Task: estimate the r2SCAN result for foordite tin niobate.
Answer: lowest optical phonon at the zone centre (negative if imaginary) 49.15 cm⁻¹, mean electronic relative permittivity 6.224 and long-wavelength refractive index (mean over directions) 2.495

Q: What does LDA give for tetragonal LiSrP [P4/nmm]?
A: The theoretical band gap is 0.57 eV.

Q: What does HSE06 give for tetragonal ScZrTi2P2 [I4mm]?
A: The formation energy is -1.28 eV/atom.

Task: estimate the EV93 result for orthorhombic MgTiN2 [Pmmn] (remark: doubtful).
Answer: mean electronic relative permittivity 8.728 and long-wavelength refractive index (mean over directions) 2.954

Task: estimate the PBEsol result for tetragonal WRu2Ni [I4/mmm] (in the WCo2Ni lattice).
Answer: magnetic moment 0.00 μB/atom

Task: estimate the LDA result for hexagonal Ti4N2AsSb [P-6m2].
Answer: density of states within about 0.2 eV of the Fermi level 0.492 states/eV per atom

Q: What does PET-OMAD-S (machine-learned potential) give for orthorhombic GaAl5P3As3 [Pmm2]?
A: The shear modulus (Hill average) is 39.29 GPa, the Young's modulus (Hill average) is 100.2 GPa, the Poisson's ratio (Hill average) is 0.275, the Vickers hardness (empirical estimate) is 5.932 GPa, the longitudinal speed of sound in a polycrystal is 6.153 km/s and the transverse speed of sound in a polycrystal is 3.426 km/s.

Q: What does TM give for tetragonal aluminum monoxycarbide [P-4m2] (-2% (001) biaxial strain)?
A: The energy relative to the unstrained cell is 6.284 meV/atom and the mean in-plane stress, positive in tension is -4.581 GPa.

Task: estimate the MACE-MPA-0 (machine-learned potential) result for Ge3C [R-3m] (remark: without LO-TO splitting).
Answer: highest zone-center phonon 505 cm-1

Q: What does r2SCAN give for tetragonal La3Ga2 [I4/mmm] (-3% (001) biaxial strain)?
A: The volume is 28.3 Å³/atom.

Q: What does r2SCAN give for tetragonal InGaTe2 [I4/mcm] (uniaxially strained by -0.5% along [100])?
A: The energy relative to the unstrained cell is 0.112 meV/atom and the uniaxial stress, positive in tension is -0.146 GPa.

Task: estimate the PBEsol result for monoclinic K4InI3Br2 [C2/m] (uniaxially strained by +2% along [010]) (remark: without LO-TO splitting).
Answer: highest zone-center phonon 125 cm-1

Task: estimate the r²SCAN+rVV10 result for monoclinic Sn2CdO2Cl2 [C2/m] (in the Sn2ZnO2Cl2 lattice).
Answer: lowest optical phonon at the zone centre (negative if imaginary) 59.07 cm⁻¹

Task: estimate the PET-OMat-S (machine-learned potential) result for tetragonal MnFeGa [I4mm].
Answer: elastic constant C44 78.53 GPa and Poisson's ratio (Hill average) 0.307

Task: estimate the HSE06 result for monoclinic Sc4SbTe4 [C2/m] (uniaxially strained by -3% along [001]).
Answer: volume 27.3 Å³/atom

Task: estimate the GLLB-SC result for SnBr2I2 [C2/c].
Answer: electron effective mass 1.01 m_e